Crystal; Symmetry; System; Functional; Remark; Result
In3AlAs4; P-43m; Sb on Al's site, an ordered alloy; r2SCAN+rVV10 with HSE06 band edges; such peaks were too low in GaN; emission peak if radiative (hole capture at charge +1) 0.41 eV
HfO2; Pca21; interstitial Au; r2SCAN with HSE06 band edges; "a lower state may be missing; the carriers may be the host's own; such peaks were too low in GaN"; emission peak if radiative (electron capture at charge 0) 1.97 eV
ordered Hf0.5Zr0.5O2; P-1, No. 2; As_O defect, ordered alloy, Wyckoff 2i, site environment 1 Hf + 2 Zr + 1 O, d_avg = 2.20 Å; r2SCAN with HSE06 band edges; "such peaks were too low in GaN; this method missed its lab check on levels"; emission peak if radiative (hole capture at charge -1) 2.40 eV
alpha-Al2O3; R-3c; interstitial F; r2SCAN with HSE06 band edges; "a lower state may be missing; such peaks were too low in GaN"; emission peak if radiative (electron capture at charge 0) 3.14 eV
BN; F-43m; Zr on B's site; r2SCAN with HSE06 band edges; "not converged with the cell's size; such peaks were too low in GaN; this method missed its lab check on levels"; emission peak if radiative (hole capture at charge 0) 4.32 eV
ordered PbZr0.5Ti0.5O3; R3m, No. 160; Sb_Pb defect, substitutional site 3a, coordination number 9 with O ligands, mean bond length at the site 2.77 Å; r2SCAN with HSE06 band edges; "such peaks were too low in GaN; this method missed its lab check on levels"; emission peak if radiative (electron capture at charge +3) 1.00 eV
c-BAs; -; Ti_i defect; r2SCAN with HSE06 band edges; "a lower state may be missing; a charge may not be stable; such peaks were too low in GaN"; emission peak if radiative (electron capture at charge +2) 1.46 eV
Zn2SnO4; P4_122, No. 91; Cl_i defect; r2SCAN with HSE06 band edges; "a lower state may be missing; such peaks were too low in GaN"; emission peak if radiative (hole capture at charge -1) 1.29 eV